Calculated properties

| crystal | case | method | minimum Mo-Ru distance [Å] | Bader charge on the molybdenum solute [e] | segregation-induced normal expansion of the grain boundary, relative to the undecorated boundary [Å] |
|---|---|---|---|---|---|
| Mo at the (11-21)[1-100] symmetric tilt grain boundary in hcp Ru | sitting substitutionally on Ru positions, solute excess counted as 1.19 solute atoms per nm² | DFT-r2SCAN | 2.55 | 0.85 | 0.01 |